Simulation summary

Within DFT-HSE06, 6H hexagonal perovskite Ba3SrTa2O9 is found to have a calculated largest eigenvalue gap in the neighborhood of the Fermi level of 5.359 eV and a calculated HOMO-LUMO energy gap ΔE_HL of 5.359 eV.
Ga replacing Hg in ordered Mg0.25Cd0.5Hg0.25Se (I-42m, #121) (substitution level 1/5) was studied in DFT-HSE06, where its calculated largest eigenvalue gap in the neighborhood of the Fermi level equals 1.491 eV and its calculated HOMO-LUMO energy gap ΔE_HL equals 0.000 eV.